First-principles data

Calculations on tetragonal ordered In0.5Ga0.25Al0.25O (I-4, tetragonal) with DFT-PBEsol yield an E_form of -1.7 eV/atom.